DFT results

When AlLaZnIn2 [I-4m2] (on the lattice of MgLaZnIn2) is calculated with PBEsol+D3(BJ), the calculated VBM–CBM gap is 0.00 eV.
When monoclinic YBr3 [C2/m] is calculated with HSE06+D3, the calculated VBM–CBM gap is 5.12 eV.
When cubic Na2RbP [Fm-3m] is calculated with DFT-PBEsol, the calculated VBM–CBM gap is 0.87 eV.
When Sr6As3P [Cm] is calculated with DFT-PBEsol, the calculated VBM–CBM gap is 0.55 eV.